First-principles data

- α-cristobalite SiO2(101) with 4.9 single silanols per nm², C atom (in a molecule with no bond to the surface; bonded to H and 2 C; one of 3 alike) of intact adsorbed pyridine, coverage 0.61 per nm²: r2SCAN ΔSCF on r2SCAN+rVV10 geometries (remark: not checked against measurements) core-level C 1s binding-energy shift (relative to C bonded to H and 2 C in gaseous pyridine, 1.39 and 1.39 Å from its heavy neighbours) 0.09 eV, initial-state part of the C 1s shift (relative to C bonded to H and 2 C in gaseous pyridine, 1.39 and 1.39 Å from its heavy neighbours) 0.72 eV, final-state (screening) part of the C 1s shift (relative to C bonded to H and 2 C in gaseous pyridine, 1.39 and 1.39 Å from its heavy neighbours) -0.63 eV